First-principles data

Ni substituting for Cu at the Σ5 (310)[001] symmetric tilt grain boundary in θ-CuAl2, areal solute density 1.1 atoms/nm²
functional: PBEsol
remark: not checked against measurements; may include another fault beside the boundary
E_seg (best site, relative to the matching site in bulk CuAl2, negative if bound): -0.04 eV